K2V3O6(PO4) in Pna21; r2SCAN+U (remark: the magnetic order is undecided); net magnetization 0.12 Bohr magnetons per atom
hexagonal Rb₂O in No. 174; r²SCAN; net magnetization 0.00 Bohr magnetons per atom
hexagonal MnBa₃Se₅ in No. 176; r2SCAN+rVV10; net magnetization 0.00 Bohr magnetons per atom
Zn4TlAs3 in Amm2; r²SCAN; net magnetization 0.00 Bohr magnetons per atom
Cs2TaS3 in C2/m; r2SCAN+rVV10; net magnetization 0.00 Bohr magnetons per atom
trigonal Pb₂BrF₃ in No. 164; optB86b-vdW; net magnetization 0.00 Bohr magnetons per atom
orthorhombic Gd₂CaNa₂O₅ in No. 63; GGA-PBE; net magnetization 0.00 Bohr magnetons per atom
EuZrP2 in R-3m; r²SCAN; net magnetization 0.00 Bohr magnetons per atom
trigonal LaRb₃F₆ in No. 164; r²SCAN; net magnetization 0.00 Bohr magnetons per atom
triclinic NaF₅B in No. 2; r²SCAN; net magnetization 0.00 Bohr magnetons per atom
monoclinic Li₂B₄O₇ in No. 5; r²SCAN; net magnetization 0.00 Bohr magnetons per atom
tetragonal AuNaBr₄ in No. 112; HSE; net magnetization 0.00 Bohr magnetons per atom
Fe2Co5Al in I4/mmm; r²SCAN; net magnetization 1.80 Bohr magnetons per atom
orthorhombic SnSr₂Te₃ in No. 44; r2SCAN+rVV10; net magnetization 0.00 Bohr magnetons per atom
hexagonal VTaScB₆ in No. 183; r²SCAN; net magnetization 0.00 Bohr magnetons per atom
rhombohedral Nb₂Mn₅O₁₂ in No. 148; PBE+U; net magnetization 0.00 Bohr magnetons per atom
triclinic Al₂TlTeBr₅ in No. 2; HSEsol; net magnetization 0.00 Bohr magnetons per atom
trigonal Ca₅SiSb₂ in No. 164; r2SCAN+rVV10; net magnetization 0.00 Bohr magnetons per atom
K2NiF4-type MgK₂F₄; PBE0; net magnetization 0.00 Bohr magnetons per atom
beta-Rb₂C₂O₄; HSE; net magnetization 0.00 Bohr magnetons per atom
monoclinic In₅CuTe₈ in No. 5; r2SCAN+rVV10; net magnetization 0.00 Bohr magnetons per atom
rhombohedral FeNiRa₂O₆ in No. 166; r²SCAN (remark: the magnetic order is undecided); net magnetization 0.40 Bohr magnetons per atom
double perovskite Cs2NaScBr6 in Fm-3m; r²SCAN; net magnetization 0.00 Bohr magnetons per atom
rhombohedral ScFe₃O₆ in No. 146; GGA-PBE; net magnetization 0.50 Bohr magnetons per atom
orthorhombic OsSc₂C₂ in No. 71; r²SCAN; net magnetization 0.00 Bohr magnetons per atom
monoclinic NaYC₂N₄ in No. 12; r²SCAN; net magnetization 0.00 Bohr magnetons per atom
antiperovskite InTi₃C; GGA-PBE; net magnetization 0.00 Bohr magnetons per atom
rhombohedral CaBaSe₂ in No. 166; GGA-PBE; net magnetization 0.00 Bohr magnetons per atom
monoclinic Te₆BrCl₂ in No. 8; r2SCAN+rVV10; net magnetization 0.00 Bohr magnetons per atom
cubic Os₇Ta₄Si₆ in No. 229; GGA-PBE; net magnetization 0.00 Bohr magnetons per atom
AgAuHgP2 in Cmcm; r2SCAN+rVV10; net magnetization 0.00 Bohr magnetons per atom
orthorhombic MnSeO₄ in No. 62; r2SCAN+U+rVV10; net magnetization 0.00 Bohr magnetons per atom